Computed values

HSE06 run on Cs5ZrTiF13 (P3m1) finished: computed smallest direct band-gap energy Eg,dir = 4.71 eV
r2SCAN+rVV10 run on CaLuAgTe3 (Pnma) finished: net spin moment = 0.00 μB/atom
r2SCAN run on Ni2CuC2 (P-3m1) finished: ρ = 6.63 g/cm^3, energy relative to competing phases = 21 meV/atom, atomization energy per atom = 5.66 eV/atom, density of states at the Fermi level = 0.53 per eV per atom
r2SCAN run on Y2MoO5 (P2/m) finished: average volume per atom = 13.2 Å3/atom
r2SCAN run on CsAlCl3 (R-3m) finished: E_form = -1.92 eV/atom
r2SCAN run on AlNbN2 (P63/mmc), (20-21) surface (remark: may be polar) finished: specific surface energy = 2.62 J/m^2
r2SCAN+rVV10 run on Sr2Hf2S7 (C2/m) finished: ρ = 5.04 g/cm^3, energy relative to competing phases = 187 meV/atom, atomization energy per atom = 5.27 eV/atom
r2SCAN run on TiMn (Pm-3m) finished: average volume per atom = 13.9 Å3/atom
r2SCAN+rVV10 run on Fe2NbSb (Fm-3m) finished: net spin moment = 0.00 μB/atom
PBEsol+DMFT at 600 K with a fixed double counting, paramagnetic run on BaNi2N2 (I4/mcm), double counting: fixed, bands: pbesol, kelvin: 600 finished: computed paramagnetic-phase band gap from dynamical mean-field theory = 0.0 eV, DMFT mass enhancement = 1.44, DMFT electronic specific heat coefficient per formula unit = 35.7 mJ/(mol K²), largest long-time local moment (z component, paramagnetic DMFT) = 0.25 μB, largest instantaneous local magnetic moment along one axis from DMFT = 1.16 μB
r2SCAN run on SrAg2Se2 (I41/amd) finished: net spin moment = 0.00 μB/atom
r2SCAN+rVV10 run on CoGa2VTe6 (P63/mmc) finished: E_form = -0.29 eV/atom